DFT results

HF-covered hydroxylated monoclinic HfO2(-111) (terminal OH 2.3 nm⁻², bridging OH 2.3 nm⁻², HF 6.1 nm⁻²), 1.31 nm² surface cell | r²SCAN+rVV10 (remark: a rebuilt layer, which a real surface needn't reach; from a provisional projection) | mean ICOHP of the intact back bonds to Hf before the modification (surface O bonded to 1 H of the added atoms): -4.67 eV | mean ICOHP of the intact back bonds to Hf after the modification (surface O bonded to 1 H of the added atoms): -3.41 eV
Mn-doped monoclinic HfO2 (P21/c) with Mn on 9.38% of cation sites and charge-compensating vacancies on 4.69% of O sites, zero stress, one Hf29Mn3O61 special quasirandom structure (SQS) | HSE06 (remark: not checked against measurements) | computed band gap (counting any defect levels): 3.5 eV
tetragonal (P42/nmc) ZrO2 with Sr on 3.12% of the cation sites and compensating vacancies on 1.56% of the O sites, clamped to the polar phase's (001) plane at -1% biaxial strain, in its own lowest orientation, one quasi-random Zr31SrO63 cell | GGA-PBEsol (remark: the same calculation in r2SCAN+rVV10 missed its lab check) | energy relative to the polar Pca21 film: 19.1 meV per formula unit
gaseous BiI2, name: bismuth diiodide | ωB97M-V//ωB97X-D3(BJ) | change in the cation's energy on relaxing from the neutral's geometry: -0.01 eV | change in the anion's energy on relaxing from the neutral's geometry: -0.36 eV
amorphous Al2O3, reaction Al-O + HF → Al-F + H-O of one molecule with one Al-O bond, at one 1.85 Å bond picked for a low transition state, with the attacked Al bonded to 5 O, and the leaving O to 3 Al at angles of 92° and 145° to the bond | r²SCAN on r²SCAN+rVV10 geometries (remark: not checked against measurements; a learned potential made the glass; the search is unsure in glasses with a metal) | energy of the molecule beside the bond before it reacts (relative to the free gas and the empty glass): -0.36 eV
adsorbed OH on bare Al(111), intact molecule, surface coverage 0.91 nm^-2 | vdW-DF2 (remark: may include a relaxation of the slab itself) | shortest bond from adsorbate O to surface Al: 1.94 Å
alpha-quartz SiO2(0001) bearing 9.7 geminal silanol groups per square nanometer, N atom (in C12H31N4W; bonded to C and W; N-C 1.45 Å, N-W 1.76 Å) of reacted W(NtBu)2(NMe2)2 (turned into C12H31N4W (with H from the slab, on O)), adsorbate coverage of 0.70 per nm² | HSE06 ΔSCF on r²SCAN+rVV10 geometries (remark: not checked against measurements; other products may be lower) | core-level N 1s binding-energy shift (relative to N bonded to C and W in gaseous W(NtBu)2(NMe2)2): 0.61 eV
gaseous HfO(OH)2⁺, doublet, cation of: dihydroxooxohafnium | ωB97X-D3(BJ) | Hirshfeld charge on the Hf atom: 1.33 e | Hirshfeld charge on the lone O on the central Hf: -0.17 e | Hirshfeld charge on each hydroxo ligand: -0.08 e | Hirshfeld spin population on the Hf atom: 0.04 | Hirshfeld spin population on the lone O on the central Hf: 0.93 | Hirshfeld spin population on each hydroxo ligand: 0.02
F atom loss from gaseous MoF2Cl2 to form MoFCl2 | ωB97M-V//ωB97X-D3(BJ) (remark: not checked against measurements) | bond dissociation energy at 0 K: 4.55 eV
amorphous multicomponent oxide with In, Ga and Zn cations in a mole ratio of 1:1:4, Zn atom (bonded to 4 O at 1.95 to 2.08 Å), non-defective cell, melt-quench realization 4 | LAK on r²SCAN geometries (remark: such values missed their lab check; a learned potential made the glass) | quadrupole coupling C_Q of ⁶⁷Zn: 17.0 MHz
titanium trialuminide (No. 139), N_i diffusion, at the energy maximum along the (001) in-plane migration path, 3 Al and 1 Ti around N | r²SCAN | Bader charge of N: -2.22 e | Bader volume of N: 14.0 Å³
the gas-phase dissociative electron attachment e⁻ + FeI(CO)2 → Fe(CO)2⁻ + I | B2GP-PLYP-D3(BJ)//ωB97X-D3(BJ) (remark: not checked against measurements; a ground state's spin is unsure) | thermochemical threshold energy at 0 K: 2.29 eV
interstitial H in a-InGaZnO4 cooled at a rate of 270 K ps⁻¹ | DD-PBE0 (remark: a learned potential made the glass; not checked against measurements; only 14 of 32 sites gave a value; in r2SCAN it would probably ionise first at some sites; a larger cell would probably lower r2SCAN's barrier at some sites) | standard deviation over sites of the lowest single-hop barrier (charge -1, from H on metal to a hydroxyl): 0.46 eV
gas-phase dissociation c-C4F8⁺ → c-C4F7⁺ + F, parent molecule: octafluorocyclobutane | ωB97M-V//ωB97X-D3(BJ) (remark: not checked against measurements) | dissociation energy at 0 K: 3.68 eV
gas-phase dissociation GaMe(NHtBu) → Ga(NHtBu) + CH3 | PBE0-D3(BJ)//ωB97X-D3(BJ) (remark: not checked against measurements) | bond dissociation energy at 0 K: 1.15 eV
stepped 4H-SiC(0001) surface with bilayer steps, H-terminated except at the reaction site, reaction H(g) + CH3* → CH4(g) (abstraction by a radical) at a surface C atom at a step's edge, co-adsorbed H on an adjacent C, slab supercell with 2.62 nm² surface area per side | ωB97M-V//r²SCAN+rVV10 (remark: not checked against measurements) | reaction energy (from the separated reactants to the separated products): -1.22 eV
amorphous In-Ga oxide (In:Ga = 1:2), O atom (of a hydroxyl; neighbours Ga at 1.92 Å (which has 5 O), Ga at 2.04 Å (5 O); H at 0.973 Å; 0.97 Å from the defect) at interstitial H (charge +1; as a hydroxyl; nearest metals Ga at 2.4 Å, Ga at 2.4 Å, Ga at 2.7 Å, Ga at 2.8 Å and Ga at 3.0 Å) | r²SCAN ΔSCF (remark: a learned potential made the glass; includes a lasting rearrangement of the glass; without the cell's charged background, about 0.2 eV higher per unit of positive charge) | core-level O 1s binding-energy shift (relative to its element's mean in the defect-free film): 0.98 eV
transition state of the gas-phase ligand exchange NbCl5 + SiH3N(CH3)2 → Nb(N(CH3)2)Cl4 + SiH3Cl, singlet reaction channel | ωB97X-D3(BJ) | Si-Cl distance (forming bond): 2.21 Å | Si-Cl Mayer bond order (forming bond): 0.76
O vacancy close to the o-Hf0.5Zr0.5O2(100)/a-SiO2 heterointerface, 3.0 Å from interface 1 in a-SiO2, coordinated by 2 Si | HSE06 (remark: one site in one model; this method missed its lab check) | effective correlation energy U (charge +1): -0.94 eV
reaction AlH(N(CH3)2)* → AlH* + N(CH3)2* on Al-terminated θ-CuAl2(001) | r²SCAN+rVV10//rev-vdW-DF2 (remark: the same calculation in rev-vdW-DF2 missed its lab check; the surface itself rearranges) | activation barrier from the adsorbed reactant: 1.15 eV
amorphous-phase Al2SiO5, reaction Si-O + NH3 → Si-NH2 + H-O of one molecule with one Si-O bond, single site picked for low TS energy, d(Si–O) = 1.57 Å, attacked Si coordination 4 O, leaving O coordination 1 Si + 1 Al, ∠Si–O–Al = 147° | PBE0-D3(BJ) on r²SCAN+rVV10 geometries (remark: a learned potential made the glass; the attacked bond doesn't fully break) | computed gap of the cell at Γ (at the transition state): 6.11 eV | computed gap of the cell at Γ (in the product): 6.17 eV
AlRe2 (No. 139), vacancy-mediated Al self-diffusion jump, jump vector (-1, 0, 0) in fractional coordinates, jump length 2.98 Å | RPBE + a wind-force scattering model (remark: the same calculation in r2SCAN missed its lab check; the calculated sign isn't robust; its sign is often wrong in transition metals) | electron-wind coefficient K, the wind's effective charge times the resistivity (negative if pushed along the electron flow) (current along the jump): 18 μΩ cm
Cu (111), bare, tetrakis(dimethylamido)hafnium adsorbed on a full inhibitor layer of 1,3-dimethylimidazol-2-ylidene (bound by IMe → C5H7N2* + ½ H2; 3.4 per nm²), less one molecule per cell,, 1.48 nm² surface unit cell, gas-phase pressure of 10 Pa | transition-state theory on optB88-vdW//r²SCAN+rVV10 (remark: not checked against measurements; with estimated vibrations) | log10 of the equilibrium fractional coverage by the intact molecule, ignoring reactions (250 °C): -4.4
Langmuir–Hinshelwood step N2H4* + F* → NH2NH* + HF* on the (111) surface of Ir precovered with 7.8 F per nm², surface cell area 1.03 nm² | optB88-vdW//rev-vdW-DF2 (remark: the same calculation in rev-vdW-DF2 missed its lab check on clean surfaces' barriers) | energy of the transition state less that on the clean surface, both relative to the gas: -1.41 eV